Simulation summary

amorphous InGaZnO4 generated with a cooling rate of 270 K/ps, Ga atom (bonded to 4 O; 2.67 Å from the defect) at an O vacancy (charge +2; the missing O was bonded to 2 Ga and 1 Zn; nearest metals Ga at 2.1 Å, Ga at 2.7 Å, Zn at 2.7 Å, Ga at 3.4 Å and Zn at 3.9 Å)
functional: LAK on r2SCAN geometries
remark: such values missed their lab check; a learned potential made the glass
quadrupole coupling C_Q of ⁷¹Ga: -23.1 MHz

alpha-quartz SiO2 in P3221, vacancy of O next to a vacancy of Si, net spin 1 μB at charge -1 and 0 μB at charge -2
functional: DD-r2SCAN
remark: it has rearranged away from the named sites; such values missed their lab check
emission width at 0 K (electron capture at charge -1): 0.67 eV

amorphous InGaZnO_x (In/Ga/Zn molar ratio 5/1/6), In atom (bonded to 6 O at 2.10 to 2.55 Å), quenched structure 3, no defects
functional: r2SCAN with semicore states
remark: such values missed their lab check, which had only other elements; a learned potential made the glass
quadrupole coupling C_Q of ¹¹⁵In: 280 MHz

hydroxylated alpha-Al2O3 (0001) surface with 15.3 bridging OH groups per square nanometre, reaction Ru(chd)(CO)3 → Ru(chd)(CO)2* + CO (neutral ligand's displacement; chd = 1,3-cyclohexadiene), 1.37 nm² surface cell
functional: r2SCAN+rVV10
remark: the saddle may be that of another motion
Bader charge of the reacting O atom at the transition state: -1.44 e
Bader charge of the reacting Ru atom at the transition state: 0.79 e
Bader charge of the reacting C atom at the transition state: 1.16 e

diamond cubic silicon, (Li_{i}–V_{Si}) defect complex, spin-polarized, total moment 2 μB at charge state +1 and 3 μB at charge state 0
functional: r2SCAN meta-GGA
remark: the spin is unsure; from an extrapolated curve; such values missed their lab check
relaxation energy (charge +1, from the geometry of charge 0): 0.13 eV
Huang Rhys factor (charge +1, from the geometry of charge 0): 9.1

Mo((CH3)3CN)2(N(CH3)2) adsorbed on Mo(110)
functional: RPBE//rev-vdW-DF2
remark: the same calculation in rev-vdW-DF2 missed its lab check
formation energy (against Mo(s), CH4(g), NH3(g) and H2(g)): 9.59 eV

InAs (F-43m) with Ge on 3.12% of the As sites (5.6×10²⁰ cm⁻³), periodic array of neutral dopants, at the undoped r2SCAN+rVV10 lattice, no spin-orbit coupling
functional: r2SCAN meta-GGA
remark: the same calculation in HSE06 missed its lab check
computed change in the band gap (undoped host with as many holes in jellium): 0.010 eV
rise of the absorption edge (undoped host with as many holes in jellium): 0.405 eV
optical effective mass (undoped host with as many holes in jellium): 0.476 m_e
unscreened plasma energy (undoped host with as many holes in jellium): 1.27 eV

gas-phase reaction SnCl4(NHMe2) → SnCl4 + HNMe2
functional: ωB97M-V//PBE0-D3(BJ)
remark: not checked against measurements
bond dissociation enthalpy at 298 K: 81.4 kJ/mol
Gibbs energy of reaction at 298 K and 1 bar: 33 kJ/mol
Gibbs energy of reaction at 500 K and 1 bar: -1 kJ/mol
Gibbs energy of reaction at 700 K and 1 bar: -33 kJ/mol